Simulation summary

Compound  Case  Theory  Remark  Result
the reaction Al(N(CH3)2)2* + CuCl* → Al(N(CH3)2)2Cl* + Cu* on Al/Cu-terminated θ-CuAl2(101)  -  harmonic transition-state theory on optB88-vdW//rev-vdW-DF2  the same calculation in rev-vdW-DF2 missed its lab check on barriers  log10 of the forward rate coefficient in s⁻¹ per surface site at 200 °C, for unit coverages of the reactants 13.0; log10 of the forward rate coefficient in s⁻¹ per surface site at 300 °C, for unit coverages of the reactants 13.1; log10 of the forward rate coefficient in s⁻¹ per surface site at 400 °C, for unit coverages of the reactants 13.1; log10(k_rev/s⁻¹) at 300 °C, per site at unit coverages 7.1
O elimination from adsorbed HCO to adsorbed CH on Si-terminated ZrSi2(021) (lattice axes c < a < b)  -  harmonic transition-state theory on r2SCAN+rVV10//rev-vdW-DF2  the same calculation in rev-vdW-DF2 missed its lab check on barriers; no saddle was found on the path  log10 k_fwd (s⁻¹) at 200 °C 6.5; log10 k_fwd (s⁻¹) at 300 °C 7.7; log10 k_fwd (s⁻¹) at 400 °C 8.5; log10(k_rev/s⁻¹) at 300 °C, per site at unit coverages -10.7
elementary step CH3OH* → CH3* + OH* over Ru(10-15) in the presence of 5.9 preadsorbed C2H5 species per nm²  1.35 nm² cell  harmonic transition-state theory on optB88-vdW//rev-vdW-DF2  the same calculation in rev-vdW-DF2 missed its lab check on clean surfaces' barriers; the layer has a lower arrangement that the search missed; the search may have missed a lower arrangement of the layer  log10 k_fwd (s⁻¹) at 200 °C -3.2; log10 k_fwd (s⁻¹) at 300 °C -0.4; log10 k_fwd (s⁻¹) at 400 °C 1.6; decadic logarithm of the reactive sticking coefficient at 300 °C in the absence of blocking by the layer -13.2
step N2H4* + I* → NH2NH* + HI* on Mo(321) with a preadsorbed I coverage of 5.4 nm⁻²  1.11 nm² cell  harmonic transition-state theory on r2SCAN+rVV10//rev-vdW-DF2  the same calculation in rev-vdW-DF2 missed its lab check on clean surfaces' barriers; the layer rearranges into a higher form than its reference, and a lower one may exist  log10 of the forward rate coefficient in s⁻¹ per surface site at 200 °C, for unit coverages of the reactants -0.7; log10 of the forward rate coefficient in s⁻¹ per surface site at 300 °C, for unit coverages of the reactants 1.8; log10 of the forward rate coefficient in s⁻¹ per surface site at 400 °C, for unit coverages of the reactants 3.5; log10(k_rev/s⁻¹) at 300 °C, per site at unit coverages 9.4
the reaction HCN* → CN* + H* on Al-terminated NiAl(100)  -  harmonic transition-state theory on rev-vdW-DF2  this method missed its lab check on barriers  log10 k_fwd (s⁻¹) at 200 °C 2.0; log10 k_fwd (s⁻¹) at 300 °C 4.1; log10 k_fwd (s⁻¹) at 400 °C 5.6; log10(k_rev/s⁻¹) at 300 °C, per site at unit coverages 4.7; log10 of the probability of reaction per surface impingement from the gas at 300 °C 0.0
reaction Ru(tmm)(CO)3* → Ru(CO)3* + tmm* on Al-terminated RuAl(100) precovered with 16.1 H per nm²  1.61 nm² cell, tmm: trimethylenemethane  harmonic transition-state theory on r2SCAN+rVV10//rev-vdW-DF2  the same calculation in rev-vdW-DF2 missed its lab check on clean surfaces' barriers; DFT didn't follow the whole path; may be too fast, as any rise to the separated fragments isn't counted  log10 k_fwd (s⁻¹) at 200 °C 6.3; log10 k_fwd (s⁻¹) at 300 °C 7.4; log10 k_fwd (s⁻¹) at 400 °C 8.2; decadic logarithm of the reactive sticking coefficient at 300 °C in the absence of blocking by the layer 0.0
cyclo[CH(O)CH2CH2CHCHCH2CH2CH]_ad + O_ad → cyclo[CCH(O)CH2CH2CHCHCH2CH2]_ad + OH_ad on the (100) surface of Rh  -  harmonic transition-state theory on RPBE//rev-vdW-DF2  -  log10 of the forward rate coefficient in s⁻¹ per surface site at 200 °C, for unit coverages of the reactants 5.0; log10 of the forward rate coefficient in s⁻¹ per surface site at 300 °C, for unit coverages of the reactants 6.4; log10 of the forward rate coefficient in s⁻¹ per surface site at 400 °C, for unit coverages of the reactants 7.4; log10(k_rev/s⁻¹) at 300 °C, per site at unit coverages 0.4
decomposition of SiClI* to SiCl* and I* on the Sc/Si-terminated (010) surface of ScSi indexed with c < a < b  -  harmonic transition-state theory on rev-vdW-DF2  this method missed its lab check on barriers  log10 k_fwd (s⁻¹) at 200 °C 10.4; log10 k_fwd (s⁻¹) at 300 °C 10.8; log10 k_fwd (s⁻¹) at 400 °C 11.1
reaction SiCl* → Cl* + Si* on Ru/Si-terminated CsCl-type RuSi(110) precovered with 14.4 Si per nm²  0.97 nm² cell  harmonic transition-state theory on rev-vdW-DF2  this method missed its lab check on clean surfaces' barriers; the surface itself rearranges; an adsorbed state may be short-lived; the barrier may be too high, as the path starts above the reactants' lowest state; the saddle has no imaginary mode on a rigid slab  log10 k_fwd (s⁻¹) at 200 °C 1.8; log10 k_fwd (s⁻¹) at 300 °C 3.8; log10 k_fwd (s⁻¹) at 400 °C 5.2; log10(k_rev/s⁻¹) at 300 °C, per site at unit coverages 3.8
surface Al(CH3)2Cl splitting into Al(CH3)Cl and CH3, all adsorbed, on Al/Rh-terminated RhAl(110) precovered with 11.9 F per nm²  1.01 nm² cell  harmonic transition-state theory on rev-vdW-DF2  this method missed its lab check on clean surfaces' barriers; the surface itself rearranges; the layer rearranges into a higher form than its reference, and a lower one may exist; an adsorbed state may be short-lived; it may split as it lands; the layer has a lower arrangement that the search missed; the saddle has no imaginary mode on a rigid slab; may include a further rebuilding of the surface; may be too fast, as any rise to the separated fragments isn't counted  log10 k_fwd (s⁻¹) at 200 °C 12.2; log10 k_fwd (s⁻¹) at 300 °C 12.2; log10 k_fwd (s⁻¹) at 400 °C 12.2
decomposition of MoCl4* to MoCl3* + Cl* over silicon-terminated tetragonal MoSi2(112) with preadsorbed hydrogen (7.3 atoms/nm²)  1.24 nm² cell  harmonic transition-state theory on optB88-vdW//rev-vdW-DF2  the same calculation in rev-vdW-DF2 missed its lab check on clean surfaces' barriers; the layer rearranges into a higher form than its reference, and a lower one may exist; may be too fast, as any rise to the separated fragments isn't counted  log10 k_fwd (s⁻¹) at 200 °C 11.4; log10 k_fwd (s⁻¹) at 300 °C 11.7; log10 k_fwd (s⁻¹) at 400 °C 11.9; decadic logarithm of the reactive sticking coefficient at 300 °C in the absence of blocking by the layer 0.0
the reaction SiHF* → SiH* + F* on Co/Si-terminated CoSi2(110)  -  harmonic transition-state theory on optB88-vdW//rev-vdW-DF2  the same calculation in rev-vdW-DF2 missed its lab check on barriers  log10 k_fwd (s⁻¹) at 200 °C 5.3; log10 k_fwd (s⁻¹) at 300 °C 6.6; log10 k_fwd (s⁻¹) at 400 °C 7.4; log10(k_rev/s⁻¹) at 300 °C, per site at unit coverages 5.6